We ran r2SCAN+rVV10 on Ta2NbC2N (Cm) (remark: doubtful: it includes the strain energy of another functional's geometry) and found that its energy of mixing from Ta2NbN3 and Ta2NbC3 in the Amm2 structure is -18.27 meV/atom.